Formula & Space group & Functional & Density of states at the Fermi level [per eV per atom] \\
\hline
La-Mn-Ga compound La$_{2}$MnGa$_{6}$ & Fm$\bar{3}$m & r2SCAN meta-GGA & 0.34 \\
TaCo2Pd & P4/mmm & r2SCAN meta-GGA & 0.25 \\
Ba-Ir-Pt-Ag compound Ba$_{8}$IrPt$_{2}$Ag & P2/m & r2SCAN meta-GGA & 0.34 \\
La-Rh-Al compound LaRhAl$_{4}$ & Cmcm & r2SCAN meta-GGA & 0.33 \\
Rh-Pd-Cu-Ga compound RhPdCuGa & F$\bar{4}$3m & r2SCAN meta-GGA & 0.19 \\
Cu$_{2}$Si$_{2}$As$_{3}$P & C2 & r2SCAN meta-GGA & 0.51 \\
potassium nickel protactinium telluride KNiPaTe$_{3}$ & P2$_{1}$/m & r2SCAN+rVV10 & 0.33 \\
Y2Rh5B4 & Fmmm & r2SCAN meta-GGA & 0.34 \\
La-Zn-In compound La$_{3}$Zn$_{2}$In & P4/mmm & r2SCAN meta-GGA & 0.88 \\
ytterbium platinum silicide YbPt$_{2}$Si$_{2}$ & I4/mmm & r2SCAN meta-GGA & 0.79 \\
vanadium osmium silicide V$_{2}$Os$_{3}$Si$_{2}$ & R3m & r2SCAN meta-GGA & 0.046 \\
Ag3AuSe3 & P-1 & r2SCAN meta-GGA & 0.44 \\